First-principles data

compound	symmetry	case	functional	density of states within about 0.4 eV of the Fermi level [states/eV per atom]
Ti2WCuAl8	No. 38	Si substituting for Al (Si_Al) (next to 6 Al, 2 Cu, 2 Ti and 2 W), 1/24 substitution	r2SCAN+SOC	0.422